Crystal, Space group, Case, Method, Remark, Result
MoN2F4, P-1, +0.8% uniaxial strain along [100], hybrid DFT (HSE06), -, highest spin moment of any atom 1.215 μ_B
CaNi4O8, R-3m, -0.5% uniaxial strain along [0001], hybrid DFT (HSE06), -, highest spin moment of any atom 1.732 μ_B; strain energy 0.125 meV per atom; uniaxial normal stress (compression negative) -0.664 GPa
SrNi2F6, P-31m, -, hybrid DFT (HSE06), -, highest spin moment of any atom 1.799 μ_B
SrCu3O4, Cmmm, -1% uniaxial strain along [010], hybrid DFT (HSE06), doubtful, highest spin moment of any atom 0.649 μ_B
cesium hexachloroplutonate(IV) (Cs2PuCl6), P-3m1, +0.8% biaxial strain in the (11-20) plane, LDA+U, -, highest spin moment of any atom 4.002 μ_B
CaFeBiHfO6, R3, -, DFT (LDA), not the ground state, highest spin moment of any atom 3.864 μ_B
Ba2IrZnO6, Fm-3m, at 3 GPa, DFT (r2SCAN), not the ground state; doubtful: two programs disagree under PBEsol, highest spin moment of any atom 1.306 μ_B
MgCdVO4, Cm, -, DFT-PBEsol, -, highest spin moment of any atom 0.809 μ_B